At the PBEsol level, a neutral Hf vacancy (next to 1 C and 5 N) in Hf4CN3 (Cmmm) (32-atom cell, from the pure elements) shows a defect formation energy of 3.43 eV.
According to PBE+D3(BJ), a neutral Se interstitial in Sb2SeTe2 (P1) (30-atom cell, from the pure elements) (remark: doubtful: it includes the strain energy of another functional's geometry) has a defect formation energy of 0.63 eV.
According to PET-OMat-S (machine-learned potential), neutral H_i in RuO2 (P42/mnm) (in the ruthenium-rich limit, using a cell of 24 atoms) has a defect formation energy of -0.02 eV.
At the PET-OMat-S (machine-learned potential) level, neutral V_S (site 3 of 5) in Hg2Cd4S5Te (P1) (24 atoms per supercell, pure elements as reference) shows a defect formation energy of 1.35 eV.
At the rVV10 level, neutral V_Se in Mo2S3Se (Pm) (36 atoms per supercell, pure elements as reference) shows a defect formation energy of 2.37 eV.
According to MACE-MPA-0 (machine-learned potential), neutral V_O (next to 2 Al, 1 Cu and 1 In) in AlInCu2O4 (C2/m) (biaxially strained by -0.5% in the (001) plane (ordered-cell indices), supercell of 32 atoms, chemical potentials of the pure elements) has a defect formation energy of 4.21 eV.
According to PBEsol, neutral Co_Ge in Co4GeSi3 (R3) (32 atoms per supercell, pure elements as reference) has a defect formation energy of 1.32 eV.
At the PET-OMat-S (machine-learned potential) level, neutral P_Al in AlGaInP3 (P3m1) (24 atoms per supercell, pure elements as reference) shows a defect formation energy of 2.64 eV.
At the PBE level, neutral Mg_Ge in Mg2GeSiO6 (R3) (40 atoms per supercell, pure elements as reference) (remark: doubtful: it includes the strain energy of another functional's geometry) shows a defect formation energy of 2.47 eV.
According to revPBE+D3(BJ), neutral S_In (next to 1 In and 3 S) in In2SeS (P-3m1) (32 atoms per supercell, pure elements as reference) (remark: doubtful: it includes the strain energy of another functional's geometry) has a defect formation energy of 2.32 eV.
According to PBE, a neutral Ba vacancy in BaZrO3 (Cmmm) (under +0.8% of biaxial strain in the (110) plane, 30-atom cell, from the pure elements) has a defect formation energy of 8.30 eV.
At the MS2 level, neutral Li_i in InAlMg2P2O10 (P21) (32 atoms per supercell, pure elements as reference) (remark: doubtful: it includes the strain energy of another functional's geometry) shows a defect formation energy of -0.19 eV.
According to SevenNet-l3i5 (machine-learned potential), neutral O_i in In5As4Sb (Cm) (30 atoms per supercell, pure elements as reference) has a defect formation energy of -0.64 eV.
According to PBEsol, neutral V_C in Co6TiMgC2 (P4/mmm) (40 atoms per supercell, pure elements as reference) (remark: doubtful) has a defect formation energy of 0.34 eV.
At the SevenNet-0 (machine-learned potential) level, a neutral Zn-on-Cd antisite (site 2 of 2) in CdZn3O4 (P3m1) (48-atom cell, from the pure elements) shows a defect formation energy of -1.16 eV.
According to r²SCAN, neutral V_Cd in CdPbTe2 (R-3m) (28 atoms per supercell, pure elements as reference) has a defect formation energy of 1.54 eV.
At the PBEsol level, neutral K_i in NiPtK4H4 (P4/mmm) (30 atoms per supercell, pure elements as reference) shows a defect formation energy of 1.69 eV.
According to SevenNet-0 (machine-learned potential), neutral V_In in InCuSSe (Pmm2) (32 atoms per supercell, pure elements as reference) has a defect formation energy of 2.21 eV.
At the PET-OMat-S (machine-learned potential) level, a neutral Hf-on-Co antisite in Hf2CoCu (P4/mmm) (32-atom cell, from the pure elements) shows a defect formation energy of 2.13 eV.
At the PBE level, a neutral Cu vacancy in PtCuAl3 (P-3m1) (30-atom cell, from the pure elements) shows a defect formation energy of 0.66 eV.
At the PBE+D3(BJ) level, neutral V_Mo (site 2 of 2) in Mo2W2SSe7 (P3m1) (36 atoms per supercell, pure elements as reference) shows a defect formation energy of 5.38 eV.
At the MACE-MPA-0+D3(BJ) (machine-learned potential) level, a neutral Se-on-Mo antisite in WMoSe4 (Pmmn) (24-atom cell, from the pure elements) shows a defect formation energy of 3.98 eV.
At the SevenNet-l3i5 (machine-learned potential) level, neutral V_Al in Al3ScN4 (Pm-3m) (32 atoms per supercell, pure elements as reference) shows a defect formation energy of 5.58 eV.
According to LDA, neutral V_Ni in WNiO4 (P2/c) (24 atoms per supercell, pure elements as reference) (remark: not the ground state; doubtful: it includes the strain energy of another functional's geometry) has a defect formation energy of 2.37 eV.